DFT results

| compound | space group | case | theory | calculated minimum vertical band gap [eV] | experiment |
|---|---|---|---|---|---|
| half-Heusler PtSbSc | F-43m | - | r²SCAN0 | 2.269 | - |
| wurtzite zinc oxide | P6<sub>3</sub>mc | -1% biaxial strain in the (0001) plane | HSE06@PBE | 2.576 | unstrained ZnO (wurtzite, P63mc): band gap 3.2 eV |